Calculations on Al₂W₂O₇ in C2/m, no. 12 (external pressure of 2.5 GPa) with HSE03 (remark: doubtful: the cell's symmetry or starting geometry may have kept it from a lower structure) yield a calculated Eg of 0.00 eV.
Calculations on BaFe2N4O14 in C2/c with PBEsol+SOC yield a calculated Eg of 0.00 eV.
Calculations on Mg₂MnIBr₅ in Cm, no. 8 (spin-restricted) with LDA yield a calculated Eg of 0.00 eV.
Calculations on Sc₄SbS₂ in Cmcm, no. 63 (biaxially strained by -1.5% in the (001) plane) with HSE06 yield a calculated Eg of 0.00 eV.
With HSE06, we obtain for Pt3Cu2Al in Cmmm a calculated Eg of 0.00 eV.
Calculations on MgBi₂O₄ in C2/m, no. 12 (external pressure of 6 GPa) with HSE06 yield a calculated Eg of 2.79 eV.
With r²SCAN, we obtain for WSiC2 in R3m (+1.6% uniaxial strain along [1-100]) a calculated Eg of 0.00 eV.
With PBEsol0, we obtain for BeCd₃S₄ in I4̄2m, no. 121 a calculated Eg of 3.24 eV.